DFT results

* CaTiO3 in R-3: r2SCAN+rVV10 ρ<sub>calc</sub> 3.76 g/cm3, energy above the convex hull of competing phases 60 meV atom⁻¹, energy of cohesion 6.59 eV/atom; vs observed: CaTiO3 (perovskite, Pnma): density = 4 g/cm³ (approximate)